Simulation summary

Compound	Symmetry	Method	ΔH<sub>f</sub> [eV/atom]
La<sub>4</sub>GaTeS<sub>2</sub>	P2/m	r²SCAN+rVV10	-1.81
CsIrPoO<sub>6</sub>	Imma	r2SCAN	-1.00